DFT results

(10-10) rhombohedral TaMo7 surface [R-3m, rhombohedral], thickness t = 5.1 Å by HSE12s => calculated band-gap energy 0.00 eV
Zr3NiCu2Al3 [P-62m], (10-10) surface, 5.6 Å film by DFT-HSE06 => calculated band-gap energy 0.00 eV
(11-20) rhombohedral VTa2NbC4 surface [R-3m, rhombohedral], thickness t = 4.6 Å by DFT-r2SCAN => calculated band-gap energy 0.00 eV
monoclinic ordered Sn0.5GeSi0.5Pb [Cm, monoclinic] by DFT-HSE06 => calculated band-gap energy 0.00 eV
InLaSe3 [P21/m] by DFT-HSE06 => calculated band-gap energy 1.59 eV
orthorhombic ordered CdS0.4Se0.6 [Imm2, orthorhombic] by DFT-r2SCAN => calculated band-gap energy 1.11 eV
Zr8NO2, film with its surfaces parallel to the (10-10) planes, thickness t ≈ 12 Å (ordered-cell indices), S substitution at the outermost O sites by HSEsol => calculated band-gap energy 0.00 eV
monoclinic V2Pd5 [C2/c, monoclinic] by DFT-HSE06 => calculated band-gap energy 0.00 eV
(110) tetragonal HfPt2Au surface [P4/mmm, tetragonal], thickness t = 4.9 Å by DFT (LDA) => calculated band-gap energy 0.00 eV
RhZn [Pm-3m], (110) surface, 14.7 Å film by r2SCAN+SOC => calculated band-gap energy 0.00 eV
trigonal ZrNi3Zn2 [P-3m1, trigonal] by HSEsol => calculated band-gap energy 0.00 eV
(001) orthorhombic LaPdGe2 surface [Cmcm, orthorhombic], thickness t = 8.8 Å by vdW-DF2 => calculated band-gap energy 0.00 eV